First-principles data

[HSE06] a Ge dangling bond (backed by two Si and one Ge) with N in place of the Ge near the interface of SiO2 on relaxed Si0.5Ge0.5(001), 1.4 Å into the Si0.5Ge0.5 from interface 1 (remark: one site in one model; this method missed its lab check): isotropic HFCC (73Ge) of the atom with the largest spin population, charge state -1 = -340.6 MHz
[HSE06] S on Si's site with added H near the interface of SiO2 on Si0.75Ge0.25(001) strained to Si, at a depth of 3.9 Å in the Si0.75Ge0.25 from interface 1 (remark: one site in one model; this method missed its lab check): isotropic HFCC (73Ge) of the atom with the largest spin population, charge state 0 = -207.9 MHz